DFT results

DD-RSH-CAM gives Ba<sub>2</sub>Nb<sub>2</sub>O<sub>7</sub> (C2/m) (uniaxially strained by +3% along [010], zero transverse strain) a computed E<sub>g</sub>^dir of 7.685 eV.

vdW-DF3-opt2 gives SrInGeH (P3m1) a computed E<sub>g</sub>^dir of 0.607 eV.

HSE06+D3 predicts that hydrogen (P6<sub>3</sub>/mmc) (P = 4 GPa) (remark: doubtful: two programs disagree under rVV10) has a computed E<sub>g</sub>^dir of 8.921 eV. In experiments on H2 (solid, P63/mmc) at ambient pressure, the band gap is 15.0 eV (solid molecular hydrogen).

hybrid DFT (HSE06) gives Sc2S2Se (Immm) (+2% uniaxial strain along [001]) a computed E<sub>g</sub>^dir of 2.658 eV.

hybrid DFT (HSE06) predicts that K<sub>3</sub>Li<sub>3</sub>P<sub>2</sub> (R-3m) has a computed E<sub>g</sub>^dir of 2.016 eV.

DFT (PBEsol) gives Ba<sub>2</sub>PdH<sub>4</sub> (I4/mmm) a computed E<sub>g</sub>^dir of 1.660 eV.

hybrid DFT (HSE06) gives Ca<sub>3</sub>CdO<sub>4</sub> (Pmmm) (-1.5% equibiaxial strain in (001), other strain components zero) a computed E<sub>g</sub>^dir of 4.408 eV.

hybrid DFT (HSE06) gives KRbTe (F-43m) a computed E<sub>g</sub>^dir of 2.894 eV.

hybrid DFT (HSE06) gives Na<sub>3</sub>AuO (Pm-3m) (+3% equibiaxial strain in (001), other strain components zero) a computed E<sub>g</sub>^dir of 1.758 eV.

hybrid DFT (HSE06) gives InGa<sub>2</sub>AlP<sub>4</sub> (P3m1) a computed E<sub>g</sub>^dir of 1.861 eV.

hybrid DFT (HSE06) predicts that Ba4Zn2Sb3P (Cm) has a computed E<sub>g</sub>^dir of 1.073 eV.

hybrid DFT (HSE06) gives Cu<sub>2</sub>ZnCdV<sub>2</sub>O<sub>8</sub> (C2/m) (+1.5% (001) biaxial strain) a computed E<sub>g</sub>^dir of 2.536 eV.